Calculated properties

monoclinic zirconium(IV) oxide, vacancy–Nb complex (V<sub>O</sub>–Nb<sub>Zr</sub>), charge -2, spin 1/2, on the O site with 4 Zr at a mean 2.21 Å, about C1 symmetry, nucleus: Nb with 6 O at 2.07 to 2.36 Å, part of the defect and with the most spin by PBEsol on HSE06 geometries (remark: transition-metal guests' couplings missed their lab check; the orbital term is left out, and may be large) → axial part (A∥ − A<sub>iso</sub>)/2 of the niobium-93 hyperfine tensor -60.1 MHz
monoclinic HfO2 [P21/c], Nb on Hf's site next to interstitial F, charge -1, spin 1/2, about C1 symmetry, nucleus: Nb with 7 O at 2.02 to 2.35 Å and 1 F at 2.50 Å, part of the defect and with the most spin by PBEsol on HSE06 geometries (remark: transition-metal guests' couplings missed their lab check; the orbital term is left out, and may be large) → axial part (A∥ − A<sub>iso</sub>)/2 of the niobium-93 hyperfine tensor -87.5 MHz